rev-vdW-DF2 predicts that Hf₂ZrS₂Se₂Te₂ in C2/m has a ΔEf of -1.32 eV per atom.